formula & space group & case & method & remark & result \\
\hline
HfSSe & P3m1 & P$_{\mathrm{Se}}$ (site 1 of 3), sublattice concentration 1/12 & PBE0 & doubtful & net spin moment of the cell 0.000 μB; largest spin moment on one atom 0.000 μB \\
GeSi$_3$O$_8$ & P2/m & neutral V$_{\mathrm{Si}}$ (site 2 of 2), 48-atom supercell & LDA & doubtful: the moment doesn't fit the electron count, so bands are partly filled on this k-mesh & net spin moment of the cell 2.533 μB; largest spin moment on one atom 0.300 μB \\
Ga$_2$SeS & P$\bar{6}$m2 & neutral F$_{\mathrm{i}}$, 32-atom supercell & PBE+D3(BJ) & doubtful & net spin moment of the cell 0.214 μB; largest spin moment on one atom 0.021 μB \\
Ruddlesden-Popper TiSr$_2$O$_4$ & I4/mmm & Bi$_{\mathrm{Ti}}$, sublattice concentration 1/5 & SCAN & - & net spin moment of the cell 1 μB; largest spin moment on one atom 0.230 μB \\
Mo$_2$W$_2$S$_7$Te & P3m1 & Nb$_{\mathrm{W}}$ (next to 6 S), sublattice concentration 1/6 & PBE+D3(BJ) & doubtful & net spin moment of the cell 0.170 μB; largest spin moment on one atom 0.035 μB \\
SnSiO$_4$ & Cmmm & Bi$_{\mathrm{Sn}}$, +1% (001) epitaxial strain ({001} in tetragonal indexing), dopant fraction 1/4 & PBE & doubtful & net spin moment of the cell 0.218 μB; largest spin moment on one atom 0.051 μB \\
Al$_5$P$_2$As$_2$Sb & Imm2 & Ge$_{\mathrm{P}}$ (site 1 of 2), sublattice concentration 1/6 & PBEsol & doubtful & net spin moment of the cell 0.435 μB; largest spin moment on one atom 0.048 μB \\
Al$_2$CS & R3m & neutral V$_{\mathrm{Al}}$ (3-fold site), 28-atom supercell & PBEsol & - & net spin moment of the cell 1 μB; largest spin moment on one atom 0.145 μB \\
Al$_2$InScO$_6$ & R3 & Hf$_{\mathrm{Sc}}$, sublattice concentration 1/4 & r2SCAN & doubtful & net spin moment of the cell 0.407 μB; largest spin moment on one atom 0.014 μB \\
ZrHfN$_2$F$_2$ & P$\bar{4}$m2 & neutral V$_{\mathrm{Hf}}$, 24-atom supercell & PBEsol & - & net spin moment of the cell 2 μB; largest spin moment on one atom 0.310 μB \\
Ge$_3$N$_4$ & I$\bar{4}$3d & Sb$_{\mathrm{Ge}}$, sublattice concentration 1/12 & r2SCAN & - & net spin moment of the cell 0.926 μB; largest spin moment on one atom 0.142 μB \\
TiO$_2$ & I4$_1$/amd & Al$_{\mathrm{Ti}}$, 1-in-8 doping, with +2.4% equibiaxial strain parallel to (001) & PBEsol+U & - & net spin moment of the cell 1 μB; largest spin moment on one atom 0.126 μB \\
PbSiC$_2$ & P3m1 & N$_{\mathrm{C}}$ (next to 1 Si), 25% N doping & TASK & doubtful & net spin moment of the cell 0.187 μB; largest spin moment on one atom 0.045 μB \\
AlGa$_3$P$_4$ & Pmm2 & neutral Al$_{\mathrm{P}}$ (next to 4 Ga), 32-atom supercell & PBE & doubtful: the moment doesn't fit the electron count, so bands are partly filled on this k-mesh & net spin moment of the cell 0.885 μB; largest spin moment on one atom 0.084 μB \\
alpha-V2O5 & Pmmn & Sn substituting for V, 25% Sn & optB86b-vdW & doubtful: the moment doesn't fit the electron count, so bands are partly filled on this k-mesh & net spin moment of the cell 0.843 μB; largest spin moment on one atom 0.409 μB \\
B1 ScN & - & C$_{\mathrm{N}}$, sublattice concentration 1/16 & r2SCAN & doubtful: the moment doesn't fit the electron count, so bands are partly filled on this k-mesh & net spin moment of the cell 0.776 μB; largest spin moment on one atom 0.160 μB \\
GaInAsSb & R3m & Sn$_{\mathrm{As}}$, 14.3% Sn doping & PBE & doubtful & net spin moment of the cell 0.471 μB; largest spin moment on one atom 0.057 μB \\
YF$_3$ & Pnma & Ti$_{\mathrm{Y}}$, 12.5% Ti doping & PBE & - & net spin moment of the cell 1 μB; largest spin moment on one atom 0.724 μB \\
Ta$_3$SbO$_{10}$ & Pm & N$_{\mathrm{O}}$ (site 1 of 10), 10% N doping & PBE & - & net spin moment of the cell 1 μB \\
SnSSe & P6$_3$mc & P$_{\mathrm{Se}}$, +0.75% biaxial strain in the (0001) plane (indexed on the ordered cell), 1 in 8 & PBE+D3(BJ) & - & net spin moment of the cell 1 μB; largest spin moment on one atom 0.174 μB \\
otavite (CdCO$_3$) & R$\bar{3}$c & B$_{\mathrm{C}}$, 12.5% B doping & r2SCAN & doubtful & net spin moment of the cell 1 μB \\
BiSb$_3$Se$_3$Te$_3$ & Cm & neutral Bi$_{\mathrm{Se}}$ (next to 3 Bi and 3 Sb), 30-atom supercell & r2SCAN+D3(BJ) & doubtful: the moment doesn't fit the electron count, so bands are partly filled on this k-mesh & net spin moment of the cell 0.556 μB; largest spin moment on one atom 0.071 μB \\
TaLi$_2$PO$_6$ & R3 & W$_{\mathrm{P}}$, sublattice concentration 1/4 & PBEsol & doubtful & net spin moment of the cell 0.332 μB; largest spin moment on one atom 0.177 μB \\
CrF$_2$ & P2$_1$/c & O$_{\mathrm{F}}$, biaxial ε$_∥$ = -1.2% on (100), 4.17% O & PBE & - & net spin moment of the cell 47 μB; largest spin moment on one atom 4.053 μB \\